DFT results

Crystal; Space group; System; Functional; Remark; Defect formation enthalpy ΔH_f [eV]
tetragonal SrAc2S2H4; I4/mmm; neutral Sr on the Ac site, 45-atom cell, from the pure elements; r²SCAN; doubtful; 2.55
tetragonal Ti3NbRu4; P4/mmm; neutral Ti monovacancy (site 1 of 2), 32-atom cell, from the pure elements; HSE; doubtful: it includes the strain energy of another functional's geometry; 3.39
tetragonal CaIr2SiGe; I4mm; neutral Ir monovacancy, 25-atom cell, from the pure elements; MS1; doubtful: it includes the strain energy of another functional's geometry; 1.95
rhombohedral ordered In0.25Al0.75As0.5Sb0.5; R3m; neutral Sb on the In site, 32-atom cell, from the pure elements; MACE-MPA-0 (machine-learned potential); -; 1.22
tetragonal Na3SbS4; P-421c; neutral Sb monovacancy, 32-atom cell, from the pure elements; DFT-LDA; doubtful: it includes the strain energy of another functional's geometry; 5.76
Ag2HfCl6; -; neutral Hf monovacancy in a sheet, 36-atom cell, from the pure elements; GGA-PBEsol; -; 9.39
monoclinic Ag2SnTe3; Cc; neutral Sn interstitial, 36-atom cell, from the pure elements; PET-OMAD-S (machine-learned potential); -; 0.42
Pb4SnS4Se; C2/m; neutral H interstitial, 30-atom cell, from the pure elements; DFT-LDA; doubtful: it includes the strain energy of another functional's geometry; 1.03
orthorhombic ordered In0.5Ga0.25Al0.25N; Amm2; neutral In monovacancy, 32-atom cell, from the pure elements; HSE; doubtful: it includes the strain energy of another functional's geometry; 6.06
triclinic Nb4GeSe8; P-1; neutral Ge on the Nb site (site 1 of 2), 26-atom cell, from the pure elements; rVV10; -; 3.06
monoclinic In6AlP2As5; Cm; neutral Al on the P site (next to 4 In), 42-atom cell, from the pure elements; rMS-RPBEl; doubtful: it includes the strain energy of another functional's geometry; 2.62
rhombohedral GaAl6P7; R3; neutral Cu in an interstitial position, 28-atom cell, from the pure elements; HSE; doubtful: it includes the strain energy of another functional's geometry; 2.13
monoclinic ordered Sn0.5Ge0.5S0.5Te0.5; Pm; neutral S on the Te site, 32-atom cell, from the pure elements; DFT-LDA; doubtful: it includes the strain energy of another functional's geometry; -0.64
orthorhombic SrCa2WN4; Pmn21; neutral W monovacancy, 32-atom cell, from the pure elements; HSE; doubtful: it includes the strain energy of another functional's geometry; 8.37
orthorhombic La3GeSe2; Immm; neutral Se interstitial, 30-atom cell, from the pure elements; rev-vdW-DF2; doubtful: it includes the strain energy of another functional's geometry; 0.63
tetragonal YFePdSi2; I-4m2; neutral Fe interstitial, 25-atom cell, from the pure elements; HSE; doubtful: it includes the strain energy of another functional's geometry; 3.94
monoclinic Cd5ZnS5Te; Cm; neutral S monovacancy (site 3 of 5), 36-atom cell, from the pure elements; r²SCAN; -; 3.26
4H-GeC; -; neutral Ge monovacancy (site 1 of 2), 32-atom cell, Ge-rich; r²SCAN; -; 6.28
trigonal Ba3Hf2MnO9; P-3m1; neutral O monovacancy (next to 1 Hf and 1 Mn), 30-atom cell, from the pure elements; r²SCAN; -; 4.43
covellite CuS; -; neutral Cu monovacancy (4-fold site), 36-atom cell, S-rich; HSE; doubtful: it includes the strain energy of another functional's geometry; 0.76
trigonal ordered Hg0.375Zn0.625S0.375Se0.625; P3m1; neutral Se on the Zn site (site 4 of 5), 48-atom cell, from the pure elements; r²SCAN+D4; -; 3.23
ScAgZrS4; Imma; neutral Ag vacancy, 28-atom cell, from the pure elements; DFT-LDA; doubtful: it includes the strain energy of another functional's geometry; 1.28
monoclinic ordered W0.4Mo0.6S0.8Se1.2; Cm; neutral S on the Se site (site 6 of 6), 30-atom cell, from the pure elements; r²SCAN+rVV10; doubtful: it includes the strain energy of another functional's geometry; -0.51
tetragonal ordered YIn1.5Al1.5N4; P-4; neutral Y monovacancy (site 2 of 2), 32-atom cell, from the pure elements; r²SCAN; -; 8.78